DFT results

## β-GaS, under uniaxial strain of -0.75% in the [0001] direction
r2SCAN+D3(BJ) results
energy relative to the unstrained cell: 0.225 meV/atom
uniaxial stress, positive in tension: -0.226 GPa

## Al2YSc2N5 (R3m), (0001) biaxial strain, ε = -1.5%
DFT-LDA results
energy relative to the unstrained cell: 8.149 meV/atom
mean in-plane stress, positive in tension: -8.143 GPa

## tetragonal BaO2, +3% shear, axes [001] and [110]
OFR2 results
energy relative to the unstrained cell: 1.391 meV/atom
shear stress: 0.922 GPa

## SnSi5 (I-4m2), under uniaxial strain of +3% in the [001] direction
PET-OMAD-S (machine-learned potential) results
energy relative to the unstrained cell: 4.789 meV/atom
uniaxial stress, positive in tension: 2.438 GPa

## TaLaBa2O6 (R-3), (0001) biaxial strain, ε = -2%
r2SCAN meta-GGA results
energy relative to the unstrained cell: 8.818 meV/atom
mean in-plane stress, positive in tension: -4.245 GPa

## ilmenite-type ZnSiO3 (R-3), -2.25% [1-100] uniaxial strain, lateral dimensions fixed
rigid-ion Morse (force field) results
energy relative to the unstrained cell: 5.902 meV/atom
uniaxial stress, positive in tension: -9.620 GPa

## ZnCdMg2O4 (P4mm), (001) biaxial strain, ε = -4.5%
BLYP results
energy relative to the unstrained cell: 6.424 meV/atom
mean in-plane stress, positive in tension: -4.046 GPa

## Mg3N2 (P63/mmc), -2.25% biaxial strain in the (0001) plane, other dimensions held
r2SCAN meta-GGA results
energy relative to the unstrained cell: 13.34 meV/atom
mean in-plane stress, positive in tension: -8.020 GPa

## MgCd2S2Se (I-4m2), +2.4% biaxial strain in the (001) plane, other dimensions held
r2SCAN meta-GGA results
energy relative to the unstrained cell: 10.00 meV/atom
mean in-plane stress, positive in tension: 2.691 GPa

## Al3PAs2 (I-4m2), (001) biaxial strain, ε = +2%
PBEsol+D3 results
energy relative to the unstrained cell: 5.796 meV/atom
mean in-plane stress, positive in tension: 2.097 GPa

## CeSnO4 (P4/mmm), -4.5% biaxial strain in the (001) plane
rVV10+U+SOC results
energy relative to the unstrained cell: 70.54 meV/atom
mean in-plane stress, positive in tension: -20.90 GPa

## delafossite AlCuO2 (R-3m), (11-20) biaxial strain, ε = -2%
rigid-ion Morse (force field) results
energy relative to the unstrained cell: 14.38 meV/atom
mean in-plane stress, positive in tension: -12.22 GPa